formula & symmetry & system & theory & remark & result \\
\hline
diamond cubic elemental silicon & Fd$\bar{3}$m, No. 227 & Te$_{\mathrm{Si}}$–Ge$_{\mathrm{Si}}$, charge +1, spin 1/2, about C3v symmetry, nucleus: Ge with 3 Si at 2.37 to 2.38 Å and 1 Te at 2.73 Å, part of the defect and with the most spin & HSE06 & probably depends on the cell's size; sensitive to the k-mesh & spin density integrated over the atom's Voronoi cell 0.091 electrons; integrated s spin density inside the atomic PAW sphere 0.002 electrons; PAW-sphere p spin population of the atom 0.043 electrons \\
monoclinic HfO2 & P21/c & F on O's site next to Sn on Hf's site, charge 0, spin 1/2, on the O site with 3 Hf at a mean 2.08 Å, about C1 symmetry, nucleus: Hf with 7 O at 2.01 to 2.29 Å, 3.84 Å from the atom with the most spin & HSE06 & this charge is never the stable one & spin density integrated over the atom's Voronoi cell 0.005 electrons; d-orbital spin population in the atom's PAW sphere 0.005 electrons \\
monoclinic zirconium oxide & P2$_1$/c, No. 14 & F$_{\mathrm{O}}$–C$_{\mathrm{O}}$, charge 0, spin 1/2, on the O site with 4 Zr at a mean 2.21 Å and the O site with 3 Zr at a mean 2.09 Å, about C1 symmetry, nucleus: Zr with 6 O at 2.07 to 2.33 Å and 1 C at 2.20 Å, 2.2 Å from the atom with the most spin & r²SCAN on HSE06 geometries & this charge is never the stable one & spin density integrated over the atom's Voronoi cell 0.004 electrons \\
4H-SiC & P63mc & Be on C's site, 4H polytype, charge +3, spin 1/2, on the quasi-cubic site of C, about C1 symmetry, nucleus: Si with 4 C at 1.87 to 1.89 Å, 3.07 Å from the atom with the most spin & r²SCAN on HSE06 geometries & - & spin density integrated over the atom's Voronoi cell 0.006 electrons \\
HfZrO$_4$ (hafnium zirconate) & Pc, No. 7 & Si$_{\mathrm{Hf}}$–La$_{\mathrm{Zr}}$, polar orthorhombic phase, Hf and Zr in alternate (001) planes, charge 0, spin 1/2, about C1 symmetry, nucleus: Zr with 7 O at 2.03 to 2.41 Å, 2.05 Å from the atom with the most spin & r²SCAN on HSE06 geometries & a lower, rearranged state exists & spin density integrated over the atom's Voronoi cell -0.008 electrons \\
hexagonal lanthanum(III) oxide & - & O$_{\mathrm{i}}$–Ge$_{\mathrm{La}}$, charge 0, spin 1/2, about C1 symmetry, nucleus: La with 7 O at 2.37 to 2.67 Å, 2.63 Å from the atom with the most spin & HSE06 & this charge is never the stable one & spin density integrated over the atom's Voronoi cell -0.002 electrons; d-orbital spin population in the atom's PAW sphere -0.001 electrons \\